| crystal | symmetry | case | functional | remark | result |
|---|---|---|---|---|---|
| Cu2Ag3La2 | C2/m | - | rVV10 | - | density of states within about 0.4 eV of the Fermi level 0.632 states/eV per atom |
| AlGa3Zn2O8 | R-3m | neutral V_Zn, 28 atoms/cell | DFT (PBEsol) | - | net spin moment of the cell 2 μB; largest spin moment on one atom 0.423 μB |
| ilmenite CdSnO3 | R-3 | Lu substituting for Sn, 1 in 8 | MS-PBEl | doubtful: it includes the strain energy of another functional's geometry | substitution energy -2.3 eV |
| Ca2Ag | I4/mmm | Au substituting for Ag, 1 in 9 | rMS-RPBEl | doubtful: it includes the strain energy of another functional's geometry | substitution energy -1.0 eV |
| Ge2SbS3 | P-1 | neutral V_Sb, 36 atoms/cell | r2SCAN+rVV10 | - | mean outward shift of the defect site's first shell of neighbours -0.074 Å; largest shift of a host atom 0.212 Å |
| rock-salt calcium oxide | - | Sb_Ca, 1 of 16 replaced | HSE06 hybrid DFT | doubtful: it includes the strain energy of another functional's geometry | substitution energy 7.6 eV |
| Al2TaHf3C2 | P3m1 | Zr_Hf (site 2 of 3), 1 of 12 replaced | r2SCAN+SOC | - | density of states within about 0.4 eV of the Fermi level 0.308 states/eV per atom |
| TiZrMg2N4 | P2/m | P_N (next to 3 Mg, 1 Ti and 2 Zr), 1 of 16 replaced | AM05 | doubtful: it includes the strain energy of another functional's geometry | substitution energy 3.8 eV |